1. bare hexagonal La2O3(0001), C atom (bonded to 2 H, C and S) of intact adsorbed EtSH, coverage 0.83 per nm²: r2SCAN on r2SCAN+rVV10 geometries (remark: at best metastable, as a reacted form is lower) Q_Bader of C (ground state) -0.08 e
2. bare Cu(111), C atom (in C5H5; bonded to H and 2 C, and to Cu of the surface; one of 5 alike) of reacted LaCp3 (split into C10H10La (on Cu) and C5H5 (on Cu)), coverage 1.14 per nm²: r2SCAN on r2SCAN+rVV10 geometries (remark: other products may be lower) Q_Bader of C (ground state) -0.12 e, atoms-in-molecules (AIM) charge on C with the core vacancy present and its charge counted -1.24 e, Bader electrons gained by the adsorbate upon core-hole creation (overestimates the charge transfer) 0.70, full span of initial-state C 1s XPS shifts within the set of like atoms (highest − lowest) 0.19 eV
3. monoclinic HfO2 [P21/c], C on O's site next to Ti on Hf's site, charge -2, on the O site with 4 Hf at 2.14 to 2.25 Å, atom: C with 1 Ti at 1.91 Å and 3 Hf at 2.17 to 2.21 Å, part of the defect: r2SCAN meta-GGA QTAIM atomic charge of C in the ground state -1.68 e
4. (2×1)-reconstructed Si₀.₅Ge₀.₅(100) with each dimer atom capped by a single Cl, C atom (in C2H5; bonded to 3 H and C) of reacted GaEt3 (split into C4H10ClGa (with Cl from the slab, on Cl) and C2H5 (on Ge)), surface coverage 0.82 nm⁻²: r2SCAN on r2SCAN+rVV10 geometries (remark: one random arrangement of the alloy; other products may be lower) Q_Bader of C (ground state) -0.03 e, atoms-in-molecules (AIM) charge on C with the core vacancy present and its charge counted -1.12 e, Bader electrons gained by the adsorbate upon core-hole creation (overestimates the charge transfer) 0.25